compound	symmetry	case	functional	remark	result	measured
monoclinic CuV8O20(20-1)	P2/m	-	r²SCAN	-	work function Φ 6.83 eV	-
cubic Ti3CrN	Pm-3m	double counting: fixed, bands: r2scan, kelvin: 600	r2SCAN+DMFT at 600 K with a fixed double counting	-	relative DMFT spectral weight of the magnetic ions at the poorer gap edge (taken as 0 for no gap or a gap set by a wide band) 0.00 %	-
monoclinic BaZrSe3	C2/m	spin polarisation off	r2SCANh	-	calculated minimum direct band gap 0.60 eV; density 5.27 g cm⁻³	-
tetragonal InMoO3	P4/nmm	-	r²SCAN	-	density 5.55 g cm⁻³; energy above the lowest-energy combination of other phases 240 meV/atom; energy of cohesion 4.95 eV per atom	-
cubic LiZnIn3Bi4	P-43m	-	r2SCAN+rVV10	-	density 7.13 g cm⁻³; energy above the lowest-energy combination of other phases 5 meV/atom; energy of cohesion 2.50 eV per atom; density of states at the Fermi level 0.01 per eV per atom	-
orthorhombic BaBi2O5(041)	Cmcm	-	r²SCAN	perhaps lowered by a distortion	surface energy per unit area 0.48 J/m^2	-
NiAl3O4(OH)4	P-1	-	r2SCAN+U	the magnetic order is undecided	largest local moment 0.99 μB; saturation magnetic polarisation J_s 0.10 T; min(E_non-FM) − E_FM 0.0 meV per magnetic atom	-
CaSeO4	P3121	-	r²SCAN	-	density 3.70 g cm⁻³; energy of cohesion 4.42 eV per atom	CaSeO4 (tetragonal, I41/a): density = 3.93 g/cm³
triclinic Mg2Sb2O7	P-1	-	r²SCAN	-	G-modulus 84 GPa; elastic modulus 212 GPa	-
triclinic Te2O4I	P-1	-	r2SCAN+rVV10	-	volume 22.8 Å^3/atom	-
hexagonal YFe3Ir2	P6/mmm	-	r²SCAN	-	volume 16.4 Å^3/atom	-
Cu4SnTe4	P-1	-	r2SCAN+rVV10	-	volume 25.3 Å^3/atom	-
orthorhombic TaVGe2	Cmcm	-	r²SCAN	-	volume 15.7 Å^3/atom	-
orthorhombic SrZrNSF	Amm2	-	HSE06	-	calculated energy gap 2.53 eV	-
rhombohedral Zn5FeScO8	R3m	-	r2SCAN+U	-	net spin moment 0.00 μB/atom	-
monoclinic Zr3O2	Cm	-	r²SCAN	-	density 6.90 g cm⁻³; energy above the lowest-energy combination of other phases 13 meV/atom; energy of cohesion 6.89 eV per atom; density of states at the Fermi level 0.19 per eV per atom	-